triclinic RbBi2Br7 (rubidium bismuth bromide) in P-1, no. 2, (110) surface, 12.7 Å film | GGA-PBEsol | surface energy σ: 0.2 J m-2
tetragonal B2CRh2Th in I4/mmm, no. 139 | HSE12s | density of states within about 0.4 eV of the Fermi energy: 0.146 states/eV per atom
(110)-oriented tetragonal Ti-Mo-Au compound Ti2MoAu surface in P4/mmm, no. 123, 4.5 Å film | r2SCAN meta-GGA | density of states within about 0.2 eV of the Fermi energy: 0.842 states/eV per atom
Ag2B2MnO6 in R-3, Ge substituting for B, 1 in 8 | r2SCAN meta-GGA | unit-cell edge length a: 4.867 Å | c: 17.41 Å | average distance from the impurity site to the 3 nearest atoms: 1.806 Å | volume change per atom: 2.608 %
(010)-oriented orthorhombic Ru-Cu-Al compound Ru2CuAl3 surface in Cmmm, no. 65, 18.7 Å film | vdW-DF-cx | density of states within about 0.2 eV of the Fermi energy: 0.355 states/eV per atom
hexagonal perovskite RbCoCl3 in P63/mmc, (11-20) surface, 6.9 Å film | GGA-PBEsol | magnetic moment per atom: 0.6 μ_B/atom
tetragonal TaNi9Sb2 (tantalum nickel antimonide) in P4/mmm, no. 123, tantalum-site tungsten (W(Ta)), 1 in 4 | optB88-vdW (remark: doubtful: it includes the strain energy of another functional's geometry) | energy of substitution: 1.4 eV
tetragonal BeLi2SiTe4 in I-4, no. 82 | r2SCAN0 | calculated widest DOS gap near the Fermi level EF: 3.003 eV | calculated electronic gap between occupied and empty levels: 3.003 eV
Zr3O in P6322, (11-20) surface, 8.4 Å film | SevenNet-0 (machine-learned potential) | surface energy σ: 1.8 J m-2
YCuAs2 in C2/m | GGA-PBEsol | density of states within about 0.4 eV of the Fermi energy: 0.209 states/eV per atom
monoclinic I2SSb2Se in Pm, no. 6 | PBEsol+D3(BJ) | directional harmonic mean hole mass ⟨1/mh*⟩⁻¹: 1.991 m0
La4Pt3Ni in Pmm2, neutral Ni interstitial, 32-atom cell, from the pure elements | HSE06 hybrid DFT (remark: doubtful: it includes the strain energy of another functional's geometry) | formation energy E_f: 0.5 eV
Ca2PdPtO6 in P312 | optB88-vdW (remark: doubtful) | directional harmonic mean hole mass ⟨1/mh*⟩⁻¹: 2.794 m0
monoclinic ordered WS1.5Te0.5 in C2/m, no. 12, ultrathin sheet, 1 layer | DFT-LDA (remark: doubtful) | electron affinity: 4.4 eV
orthorhombic Au-Ga-Sn compound Au2GaSn2 in Cmc2_1, no. 36, gallium-site aluminum (Al(Ga)), 1 in 6 | HSE06 hybrid DFT | density of states within about 0.4 eV of the Fermi energy: 0.234 states/eV per atom
hexagonal ZrPd2Sb (zirconium palladium antimonide) in P6_3/mmc, no. 194, antimony-site silicon (Si(Sb)), 1 in 8 | HSE06 hybrid DFT | energy of substitution: -0.1 eV